Simulation summary

crystal	symmetry	case	method	remark	⁹¹Zr principal hyperfine coupling constant of smallest magnitude [MHz]	intermediate-magnitude principal value of the ⁹¹Zr hyperfine tensor [MHz]	largest-magnitude principal value of the ⁹¹Zr hyperfine tensor [MHz]
monoclinic ZrO2	P21/c	Au on Zr's site, charge 0, spin 1/2, about C1 symmetry, nucleus: Zr with 7 O at 2.06 to 2.25 Å, 4.77 Å from the atom with the most spin	HSE06 hybrid DFT	this charge is never the stable one; the isotropic part is numerically unsure by about 3 MHz; the isotropic part lacks core polarization	-2.09	-2.17	-3.67